AlN(0001), with NH2 on three in four of the top Al atoms and NH3 on the rest, carrying the product of N-H* + Ru(dmpd)2 → N-Ru(dmpd)* + Hdmpd, reaction Ru(dmpd)* + H2 → RuH* + Hdmpd, 1.00 nm² supercell, gas pressure 10 Pa
functional: transition-state theory on optB88-vdW//r²SCAN+rVV10
remark: not checked against measurements; the polar slab has an unscreened field; the precursor's own reaction is doubtful; the reference surface relaxed to a lower form; the saddle may be that of another motion
Arrhenius parameter E_a for the rate constant from the adsorbed state at 250 °C: 1.37 eV
base-10 logarithm of the unimolecular rate constant from the adsorbed state in s⁻¹ at 250 °C: -0.7
log10 of the reverse rate constant in s⁻¹ at 250 °C: 8.4
lg(r_f / s⁻¹) per site, reverse reaction excluded, T = 250 °C: -7.1

bare TiN(100), reaction MoO2Cl2 → MoO2Cl* + Cl* at a full inhibitor layer of 2,2,6,6-tetramethyl-3,5-heptanedione (enol) (bound by Hthd → C11H19O2* + ½ H2; 1.7 per nm²), 1.78 nm² cell, gas at 10 Pa
functional: transition-state theory on optB88-vdW//r²SCAN+rVV10
remark: not checked against measurements; from a constrained structure, not a true saddle; its electronic state is in doubt; the adsorbed precursor is ionized, so this holds only at about one per cell; the rate leaves out the wait in a deeper state, so may be far too fast; the top may be a constrained point on the way into the layer; with estimated vibrations
Arrhenius parameter E_a for the rate constant from the adsorbed state at 400 °C: 0.26 eV
base-10 logarithm of the unimolecular rate constant from the adsorbed state in s⁻¹ at 400 °C: 10.2